[DFT-r2SCAN] Rh3Zn2Ga (P-3m1): reflectance (450 nm) = 50 %, reflectance (550 nm) = 49 %, reflectance (633 nm) = 48 %, reflectance (650 nm) = 49 %
[DFT-r2SCAN] Ni2Si (Pnma): reflectance (450 nm) = 46 %, reflectance (550 nm) = 51 %, reflectance (633 nm) = 54 %, reflectance (650 nm) = 54 %
[DFT-r2SCAN] CaCu5Ga7 (Imm2): reflectance (450 nm) = 68 %, reflectance (550 nm) = 71 %, reflectance (633 nm) = 70 %, reflectance (650 nm) = 70 %
[DFT-r2SCAN] SrPdAg3 (P21/m): reflectance (450 nm) = 48 %, reflectance (550 nm) = 56 %, reflectance (633 nm) = 67 %, reflectance (650 nm) = 69 %
[r²SCAN+rVV10] NdBi (Fm-3m): reflectance (450 nm) = 41 %, reflectance (550 nm) = 40 %, reflectance (633 nm) = 40 %, reflectance (650 nm) = 40 %
[DFT-r2SCAN] Pd3Ag2Sb2 (R-3m): reflectance (450 nm) = 45 %, reflectance (550 nm) = 55 %, reflectance (633 nm) = 61 %, reflectance (650 nm) = 61 %
[DFT-r2SCAN] Ca3Ag3Au2 (P-62m): reflectance (450 nm) = 61 %, reflectance (550 nm) = 70 %, reflectance (633 nm) = 67 %, reflectance (650 nm) = 67 %
[DFT-r2SCAN] NpNi4Hg (F-43m): reflectance (450 nm) = 54 %, reflectance (550 nm) = 57 %, reflectance (633 nm) = 57 %, reflectance (650 nm) = 58 %
[DFT-r2SCAN] Ni6GeAs (P4/mmm): reflectance (450 nm) = 56 %, reflectance (550 nm) = 66 %, reflectance (633 nm) = 71 %, reflectance (650 nm) = 72 %
[DFT-r2SCAN] Ti2Rh3In2 (R-3m): reflectance (450 nm) = 50 %, reflectance (550 nm) = 48 %, reflectance (633 nm) = 48 %, reflectance (650 nm) = 48 %
[r²SCAN+rVV10] BaSbI (Cmcm): reflectance (450 nm) = 18 %, reflectance (550 nm) = 27 %, reflectance (633 nm) = 59 %, reflectance (650 nm) = 61 %
[DFT-r2SCAN] La4ZnGeO (Cmcm): reflectance (450 nm) = 45 %, reflectance (550 nm) = 48 %, reflectance (633 nm) = 54 %, reflectance (650 nm) = 54 %
[DFT-r2SCAN] MgPdAuGa (Pmmm): reflectance (450 nm) = 59 %, reflectance (550 nm) = 66 %, reflectance (633 nm) = 71 %, reflectance (650 nm) = 72 %
[DFT-r2SCAN] MnPd2As (Fm-3m): reflectance (450 nm) = 46 %, reflectance (550 nm) = 49 %, reflectance (633 nm) = 48 %, reflectance (650 nm) = 49 %
[DFT-r2SCAN] Sr2Ni4SnSb3 (P-4m2): reflectance (450 nm) = 31 %, reflectance (550 nm) = 39 %, reflectance (633 nm) = 49 %, reflectance (650 nm) = 50 %
[DFT-r2SCAN] Sc7Al (Fm-3m): reflectance (450 nm) = 42 %, reflectance (550 nm) = 54 %, reflectance (633 nm) = 62 %, reflectance (650 nm) = 64 %